Computed values

FeRh2Pt in P4/mmm, Fe_Pt^{0}, supercell size: 32 atoms, reference: pure elements by PBEsol → E_f 0.63 eV
RaAg2SnS4 in I222, neutral Sn vacancy, 32-atom cell, from the pure elements by PBEsol (remark: doubtful) → E_f 5.00 eV